Calculated properties

Task: estimate the PBEsol result for CrIr7 in Fm-3m (+3% biaxial strain in the (111) plane, other dimensions held) (remark: doubtful).
Answer: magnetocrystalline anisotropy (positive for an easy axis) 0.014 meV/atom

Q: What does PBEsol give for CoPd4Zn in P4/mmm, tetragonal (remark: doubtful)?
A: The magnetocrystalline anisotropy (positive for an easy axis) is -0.061 meV/atom.

Q: What does PBEsol give for RhNi4 in I4/mmm, tetragonal (biaxial ε_∥ = -1%, (001) plane) (remark: doubtful: the k-mesh, or the interpolation on it, may be too coarse)?
A: The magnetocrystalline anisotropy (positive for an easy axis) is 0.003 meV/atom and the magnetocrystalline anisotropy per volume (positive for an easy axis) is 0.045 MJ/m³.

Q: What does PBEsol give for WFe2Ni in P4/mmm, tetragonal (biaxial ε_∥ = +0.8%, (001) plane) (remark: doubtful: the k-mesh, or the interpolation on it, may be too coarse)?
A: The magnetocrystalline anisotropy (positive for an easy axis) is 0.078 meV/atom and the magnetocrystalline anisotropy per volume (positive for an easy axis) is 1.087 MJ/m³.

Task: estimate the LDA result for Fe2WCSn in P4/mmm (-1% biaxial strain in the (001) plane) (remark: doubtful).
Answer: magnetocrystalline anisotropy (positive for an easy axis) -0.011 meV/atom, magnetocrystalline anisotropy per volume (positive for an easy axis) -0.145 MJ/m³, orbital moment of the most magnetic element 0.059 μB, energy relative to the unstrained cell 3.273 meV/atom and mean in-plane stress, positive in tension -3.713 GPa

Task: estimate the PBEsol result for CoNi3Se4 in P-43m, cubic (biaxial ε_∥ = -1%, (110) plane) (remark: doubtful: differences from other cells or methods may come from unequal k-meshes, smearings or other settings).
Answer: magnetocrystalline anisotropy (positive for an easy axis) 0.000 meV/atom and magnetocrystalline anisotropy per volume (positive for an easy axis) 0.002 MJ/m³

Task: estimate the PBEsol result for Mn3FeNi4 in P4/mmm, tetragonal (remark: doubtful).
Answer: magnetocrystalline anisotropy (positive for an easy axis) 0.000 meV/atom and magnetocrystalline anisotropy per volume (positive for an easy axis) 0.000 MJ/m³

Task: estimate the PBEsol result for L12 PtCo3 (biaxial ε_∥ = -2.4%, (110) plane) (remark: doubtful).
Answer: magnetocrystalline anisotropy (positive for an easy axis) 0.129 meV/atom and magnetocrystalline anisotropy per volume (positive for an easy axis) 1.815 MJ/m³
As measured, unstrained PtCo3 (phase not stated) has a magnetic anisotropy constant of 2 MJ/m³ (chemically ordered).

Q: What does PBEsol give for Ir3Co in I4/mmm, tetragonal (under uniaxial strain of +2% in the [001] direction, other dimensions fixed) (remark: doubtful)?
A: The magnetocrystalline anisotropy (positive for an easy axis) is -0.586 meV/atom and the magnetocrystalline anisotropy per volume (positive for an easy axis) is -6.972 MJ/m³.

Task: estimate the PBEsol result for NiCo2Pd in P3m1 (remark: doubtful).
Answer: magnetocrystalline anisotropy (positive for an easy axis) 0.090 meV/atom and magnetocrystalline anisotropy per volume (positive for an easy axis) 1.244 MJ/m³

Q: What does PBEsol give for MgCoIrSn in F-43m, cubic (+3% biaxial strain in (110), no Poisson relaxation) (remark: doubtful: the differences between the cells may be largely numerical noise or rounding)?
A: The magnetocrystalline anisotropy (positive for an easy axis) is -0.001 meV/atom and the magnetocrystalline anisotropy per volume (positive for an easy axis) is -0.010 MJ/m³.

Task: estimate the LDA result for MnCo2InN in P4/mmm, tetragonal (remark: doubtful).
Answer: magnetocrystalline anisotropy (positive for an easy axis) -0.092 meV/atom, magnetocrystalline anisotropy per volume (positive for an easy axis) -1.314 MJ/m³ and orbital moment of the most magnetic element 0.012 μB

Task: estimate the rVV10 result for CoIr4Zn in P4/mmm, tetragonal (using the CoPt4Zn cell parameters) (remark: doubtful).
Answer: magnetocrystalline anisotropy (positive for an easy axis) 0.345 meV/atom and magnetocrystalline anisotropy per volume (positive for an easy axis) 3.694 MJ/m³

Q: What does PBEsol give for FePt2Zn in P4/mmm, tetragonal (remark: doubtful)?
A: The magnetocrystalline anisotropy (positive for an easy axis) is 0.070 meV/atom and the magnetocrystalline anisotropy per volume (positive for an easy axis) is 0.818 MJ/m³.

Task: estimate the LDA result for RuFeIr4 in Pmmm, orthorhombic (remark: doubtful).
Answer: magnetocrystalline anisotropy (positive for an easy axis) -0.251 meV/atom and magnetocrystalline anisotropy per volume (positive for an easy axis) -3.073 MJ/m³

Task: estimate the PBEsol result for CoPt2Pd in P4/mmm, tetragonal (remark: doubtful).
Answer: magnetocrystalline anisotropy (positive for an easy axis) 1.078 meV/atom and magnetocrystalline anisotropy per volume (positive for an easy axis) 12.47 MJ/m³

Q: What does PBEsol give for CaFeSb2 in P4/nmm, tetragonal (at p = 2 GPa) (remark: doubtful)?
A: The magnetocrystalline anisotropy (positive for an easy axis) is -0.055 meV/atom.

Q: What does PBEsol give for Cr2Ir2Co2GaSi in P-4m2, tetragonal (remark: doubtful)?
A: The magnetocrystalline anisotropy (positive for an easy axis) is -0.029 meV/atom and the magnetocrystalline anisotropy per volume (positive for an easy axis) is -0.381 MJ/m³.

Task: estimate the PBEsol result for MnPtCu2 in P4/mmm, tetragonal (remark: doubtful).
Answer: magnetocrystalline anisotropy (positive for an easy axis) -0.309 meV/atom and magnetocrystalline anisotropy per volume (positive for an easy axis) -3.834 MJ/m³

Q: What does PBEsol give for HfFe2In in P4/mmm, tetragonal (remark: doubtful)?
A: The magnetocrystalline anisotropy (positive for an easy axis) is 0.026 meV/atom.

Q: What does PBEsol give for CuFeBi in P4/nmm, tetragonal (remark: doubtful)?
A: The magnetocrystalline anisotropy (positive for an easy axis) is -0.226 meV/atom and the magnetocrystalline anisotropy per volume (positive for an easy axis) is -2.161 MJ/m³.

Q: What does PBEsol give for CoNiAgCu in Pmm2?
A: The magnetocrystalline anisotropy (positive for an easy axis) is 0.062 meV/atom, the magnetocrystalline anisotropy per volume (positive for an easy axis) is 0.815 MJ/m³, the orbital moment of the most magnetic element is 0.120 μB, the Poisson's ratio (Hill average) is 0.349, the longitudinal speed of sound in a polycrystal is 5.037 km/s and the transverse speed of sound in a polycrystal is 2.425 km/s.

Q: What does LDA give for Ni3Pt in P63/mmc, hexagonal (using the Ni3Fe cell parameters) (remark: doubtful)?
A: The magnetocrystalline anisotropy (positive for an easy axis) is 0.074 meV/atom and the magnetocrystalline anisotropy per volume (positive for an easy axis) is 1.158 MJ/m³.

Q: What does rVV10 give for NbVS2Se2 in P-3m1, trigonal (remark: doubtful)?
A: The magnetocrystalline anisotropy (positive for an easy axis) is -0.043 meV/atom.

Q: What does rVV10 give for MnTaMoIr in P42/mmc, tetragonal (remark: doubtful)?
A: The magnetocrystalline anisotropy (positive for an easy axis) is 0.049 meV/atom and the magnetocrystalline anisotropy per volume (positive for an easy axis) is 0.503 MJ/m³.

Q: What does PBEsol give for LaCrC2 in Amm2, orthorhombic?
A: The magnetocrystalline anisotropy (positive for an easy axis) is -0.029 meV/atom, the magnetocrystalline anisotropy per volume (positive for an easy axis) is -0.333 MJ/m³, the orbital moment of the most magnetic element is -0.009 μB, the Poisson's ratio (Hill average) is 0.283, the longitudinal speed of sound in a polycrystal is 6.146 km/s and the transverse speed of sound in a polycrystal is 3.379 km/s.

Q: What does LDA give for PtCo5 in P-62m, hexagonal (remark: doubtful)?
A: The magnetocrystalline anisotropy (positive for an easy axis) is 0.100 meV/atom and the magnetocrystalline anisotropy per volume (positive for an easy axis) is 1.463 MJ/m³.

Task: estimate the LDA result for MoCo4Pt in F-43m, cubic (biaxial ε_∥ = +2%, (001) plane) (remark: doubtful).
Answer: magnetocrystalline anisotropy (positive for an easy axis) 0.014 meV/atom, magnetocrystalline anisotropy per volume (positive for an easy axis) 0.189 MJ/m³, orbital moment of the most magnetic element 0.031 μB, energy relative to the unstrained cell 13.84 meV/atom and mean in-plane stress, positive in tension 9.264 GPa

Q: What does LDA give for Co2Pt in Cmcm, orthorhombic (under uniaxial strain of -3.6% in the [100] direction) (remark: doubtful)?
A: The magnetocrystalline anisotropy (positive for an easy axis) is 0.347 meV/atom and the magnetocrystalline anisotropy per volume (positive for an easy axis) is 4.766 MJ/m³.